{"formula": "In2Se3", "sg": "No. 160", "xc": "HSE06 with spin-orbit coupling", "excess of the least direct gap over the band gap with spin-orbit coupling in HSE06 [eV]": 0.13, "valley splitting of the valence edge in HSE06 [meV]": 15}
{"formula": "RbZn4AsP2", "sg": "No. 123", "xc": "HSE06 with spin-orbit coupling", "excess of the least direct gap over the band gap with spin-orbit coupling in HSE06 [eV]": 0.00, "valley splitting of the valence edge in HSE06 [meV]": 0.000}
{"formula": "PbLa3BiO4(SO4)S2", "sg": "Cc", "xc": "HSE06 with spin-orbit coupling", "excess of the least direct gap over the band gap with spin-orbit coupling in HSE06 [eV]": 0.00}
{"formula": "Tl3PO4", "sg": "No. 173", "xc": "HSE06 with spin-orbit coupling", "excess of the least direct gap over the band gap with spin-orbit coupling in HSE06 [eV]": 0.20, "valley splitting of the valence edge in HSE06 [meV]": 0.000}
{"formula": "Rb2Zn3Te4", "sg": "No. 72", "xc": "HSE06 with spin-orbit coupling", "excess of the least direct gap over the band gap with spin-orbit coupling in HSE06 [eV]": 0.00}
{"formula": "Cs2HfCl6", "sg": "P-3m1", "xc": "HSE06 with spin-orbit coupling", "excess of the least direct gap over the band gap with spin-orbit coupling in HSE06 [eV]": 0.00}
{"formula": "LiAlSe2", "sg": "No. 33", "xc": "HSE06 with spin-orbit coupling", "excess of the least direct gap over the band gap with spin-orbit coupling in HSE06 [eV]": 0.00, "overall share of the valence edge's spins on one axis in HSE06 [%]": 100, "valley splitting of the valence edge in HSE06 [meV]": 0.000}